Simulation summary

Nb6FeAs2 (P-62m) by SevenNet-0 (machine-learned potential) => ΔHf -0.37 eV atom⁻¹
Be2MgTe3 (Cc) by r²SCAN+D3(BJ) => ΔHf -0.60 eV atom⁻¹